First-principles data

With r2SCAN+rVV10, we obtain for Cs3UNp2S6 (C2/m) a magnetisation of 0.35 T and a spin polarisation at Fermi level of 100 %.
With r2SCAN+rVV10, we obtain for Ce2NSCl2 (Pmc21) a magnetisation of 0.095 T and a spin polarisation at Fermi level of 100 %.
Calculations on KBaGdWO6 (F-43m) with r²SCAN yield a magnetisation of 0.55 T.
With r²SCAN, we obtain for Cu(SO2)2(PF6)2 (Fdd2) a magnetisation of 0.041 T.
With r²SCAN, we obtain for ThPuO4 (R-3m) a magnetisation of 0.56 T.
With r²SCAN, we obtain for Cu2MnSbS4 (I-42m) a magnetisation of 0.29 T and a spin polarisation at Fermi level of 20 %.
Calculations on Tl3MnCr2S6 (C2/m) with r²SCAN yield a magnetisation of 0.47 T and a spin polarisation at Fermi level of 96 %.
Calculations on HfNi15 (P4/mmm) with r²SCAN yield a magnetisation of 0.61 T and a spin polarisation at Fermi level of -68 %.